DFT results

Crystal, Symmetry, Case, Theory, Remark, Result, experiment
ScGeSbSe4, R3m, -, r2SCAN+rVV10, -, unit-cell edge length a 3.901 Å; c 39.97 Å; D_calc 5.251 g/cc; mean nearest-neighbour distance 2.687 Å, -
rhombohedral BiAu₃Na₂RbP, No. 160, -, AM05, -, m_h* (harmonic average over directions) 0.216 m_0, -
trigonal GeWS₂Se₂, No. 164, -, PET-OMat-S (machine-learned potential), doubtful: it includes the strain energy of another functional's geometry, ΔH_f -0.24 eV per atom, -
tetragonal Al₃PtRu₂, No. 123, -, HSE06, -, density of states within about 0.2 eV of the Fermi energy 0.198 states/eV per atom, -
triclinic C₃H₇NO₂, No. 2, -, HSE06+D3, -, calculated minimum direct energy gap 7.473 eV, -
rhombohedral Ti₂GaCuO₆, No. 146, "biaxial ε_∥ = -2.4%, (101̄0) plane", mBJ, -, calculated minimum direct energy gap 0.912 eV, -
tetragonal PbS, No. 139, -, r2SCAN+rVV10, -, bulk modulus B 60 GPa, "PbS (galena, Fm-3m): bulk modulus = 59.3 GPa"
monoclinic PdPtBa₄, No. 12, -, r²SCAN, -, ΔH_f -0.59 eV per atom, -